crystal & space group & functional & Debye temperature derived from elastic moduli [K] \\
\hline
HfZr2NbN4 (hafnium zirconium niobium nitride) & Pmm2 & PBEsol & 614.3 \\
ordered LaSn0.5Si1.5Sb & Fmmm & PET-OMat-S (machine-learned potential) & 238.3 \\
Au2CdI4 (gold cadmium iodide) & I-42m & PBEsol & 98.81 \\
Y4PNS2 & P2/m & PBEsol & 466.8 \\
CdZrNi2 intermetallic & P4/mmm & GAM & 329.1 \\
Cs2GaF5 (cesium gallium fluoride) & P4/mmm & HISS & 217.2 \\
ordered Mg0.2Zn0.8Te0.4Se0.6 & Cm & PBEsol & 240.3 \\
Al2CoRh3Ni2 & Fmmm & PET-OMat-S (machine-learned potential) & 407.3 \\
NbVW2 intermetallic & Fm-3m & PBEsol & 319.1 \\
Ge3Si2C & P3m1 & GFN1-xTB (tight binding) & 264.6 \\
Hf2MoNi intermetallic & P4/mmm & PBEsol & 287.4 \\
ordered Ta3Se0.5S0.5 & Pm-3 & SevenNet-l3i5 (machine-learned potential) & 250.5 \\
Ba2Mg2Bi2O & P63/mmc & PBEsol & 212.6 \\
ordered Rb0.5Cs0.5InSe2 & P-6m2 & PBEsol & 197.0 \\
Ca3S2Te & P-3m1 & PBEsol+D3(BJ) & 374.6 \\
Ba2Bi2O2TeS2 & C2/m & HSE12s & 191.5 \\
ordered In0.4Ga0.6As0.8P0.2 & I-4m2 & PBEsol & 299.9 \\
CaNbSbO6 & Cm & optPBE-vdW & 439.0 \\
BaSr2TiSn2O9 & P3m1 & SevenNet-l3i5 (machine-learned potential) & 528.2 \\
Rb2AuBr (rubidium gold bromide) & R3m & PBEsol & 103.6 \\
ordered FrK2I2Br0.5Cl0.5 & Cm & PET-MAD-S 1.6 (machine-learned potential) & 114.6 \\
CsLiZnO2 (cesium lithium zinc oxide) & P3m1 & PBEsol & 366.6 \\
Co4Pd3Pt intermetallic & I4/mmm & MACE-MPA-0 (machine-learned potential) & 396.9 \\
YSc2InN4 (yttrium scandium indium nitride) & I-4m2 & PBEsol & 660.0 \\
CaZrO3 (calcium zirconium oxide) & R3c & PBEsol & 573.6 \\
RuPt2NiAl4 & Cmmm & PBEsol & 379.6 \\
MoPtNi2 intermetallic & I-4m2 & PBEsol & 407.9 \\
Li2MgCl2Br2 & Cmmm & PBEsol & 254.4 \\
MgScSe2 & R-3m & PBEsol & 372.6 \\
SrPd2In5 & Immm & PBEsol & 218.9 \\
V5Ir & Cmmm & PBEsol & 438.8 \\
NbW2C2N & Amm2 & r2SCAN & 674.6 \\